r²SCAN+rVV10 predicts that Ag₂CdO(CO₃) [#51] has a magnetization M of 0.00 μB/atom.

HSE06 hybrid DFT gives Cs₈K₄SiTe₃F₁₀ [#139] a magnetization M of 0.00 μB/atom.

r2SCAN meta-GGA gives Sr3TeO6 [R-3] a magnetization M of 0.00 μB/atom.

r2SCAN meta-GGA gives Mo5ReAsTe7 [P-1] a magnetization M of 0.00 μB/atom.

r2SCAN meta-GGA predicts that RbAu(OH)₄ [#38] has a magnetization M of 0.00 μB/atom.

HSE06 hybrid DFT predicts that HfSnO₃ [#148] has a magnetization M of 0.00 μB/atom.

r2SCAN meta-GGA gives ThZrAs2 [R-3m] a magnetization M of 0.00 μB/atom.

r2SCAN meta-GGA predicts that OsIr₂ [#63] has a magnetization M of 0.00 μB/atom.